| formula | case | theory | remark | result |
|---|---|---|---|---|
| elementary step HCOOH* → HCO* + OH* over Mo(321) in the presence of 9.0 preadsorbed CO species per nm² | 1.11 nm² of surface per periodic cell | rev-vdW-DF2 | not checked against measurements; the surface itself rearranges; the layer rearranges into a higher form than its reference, and a lower one may exist; the layer has a lower arrangement that the search missed; the search may have missed a lower arrangement of the layer | reaction energy (each species adsorbed separately) -1.20 eV |
| hydroxylated (001) surface of monoclinic HfO2 with 7.6 bridging OH groups per nm² | F atom (in ClF2; bonded to Cl) of reacted ClF3 (split into ClF2 (on Hf and O) and F (on Hf)), 0.95 nm⁻² coverage | HSE06 ΔSCF on r²SCAN+rVV10 geometries | its lab check passed, but had no case like this; other products may be lower; less sure, as electrons probably drifted into a level that the hole pulls down | core-level F 1s binding energy (from the vacuum level of the adsorbate-free surface, calibrated to one measured line) 691.45 eV |
| reaction Ru(dmbd)(CO)3(g) + 17/3 O3(g) → Ru(s) + 6 CO2(g) + 3 CO(g) + 5 H2O(g) | dmbd: 2,3-dimethylbutadiene | CCSD(T) with measured sublimation enthalpies | - | reaction enthalpy at 298 K -44.30 eV |
| a-InGaO (In:Ga = 1:5) | Ga atom (neighbours O at 1.84, 1.85, 1.90 and 1.91 Å; nearest metal Ga at 3.07 Å; 3.9 Å from the defect) at an O vacancy holding one H (charge 0; as H on metal; the missing O was bonded to 1 In and 2 Ga; nearest metals Ga at 1.8 Å, Ga at 2.2 Å, In at 2.2 Å, Ga at 2.9 Å and Ga at 3.3 Å) | LAK on r²SCAN geometries | a learned potential made the glass; it may ionize in a larger cell; this form is never the stable one in HSE06 | net s spin on the atom (in its PAW sphere) 0.005 electrons; net p spin on the atom (in its PAW sphere) 0.005 electrons; net d spin on the atom (in its PAW sphere) 0.007 electrons |
| Q³ α-cristobalite SiO2(101) surface (4.9 SiOH nm⁻²) | band of the symmetric Hf-C stretch of CH bonded to two C and Hf (mixed with the skeletal bend at Hf bonded to five C and three O; one mode per cell) at the reacting site before the step O-Hf(C5H5)(OH)2* + H2O → O-Hf(OH)3* + CpH (earlier: HfCp(NMe2)3 binds at O-H and loses NMe2 as HNMe2, then H2O replaces the grafted group's NMe2 with OH, releasing HNMe2 (twice)), cell covering 1.6 square nanometres | rev-vdW-DF2 | such values missed their lab check in r2SCAN+rVV10; less sure, as it couples to atoms that were held | harmonic wavenumber 293 cm-1 |
| hydroxylated α-Al2O3(0001), with 15.3 bridging OH per nm² | band of the symmetric Hf-O stretch of O bonded to two Al and Hf (mixed with the Al-O stretch of O bonded to two Al and Hf; skeletal bend at Al bonded to six O; one mode per cell) at the reacting site after the step O-H* + O-Hf(OH)3* → (O)2Hf(OH)2* + H2O (earlier: HfCl4 binds at O-H and loses Cl as HCl, then H2O replaces the grafted group's Cl with OH, releasing HCl (three times)), 1.4 nm² cell | rev-vdW-DF2 | the product may have lower forms | mean length of the stretching bonds 1.967 Å |
| clean GaN(10-10) | surface Ga atom (bonded to 3 N, and to N of the adsorbate; level with the adsorbate-free surface's top heavy atom) beside intact adsorbed pyridine, 1.01 nm⁻² coverage | PBEsol ΔSCF on r²SCAN+rVV10 geometries | its lab check passed, but had no case like this | core-level Ga 2p3/2 binding-energy shift (relative to the substrate's own line) 0.31 eV |
| F⁻-induced Si–O bond scission in the SiO2 model cluster SiF3-OSiH3 in water | with 4 extra explicit water molecules and 1 M etchant, via an associative route | ωB97M-V/SMD//B3LYP-D4 | this method missed its lab check | Gibbs energy of the product complex relative to the separated reactants (25 °C) -27.3 kJ/mol |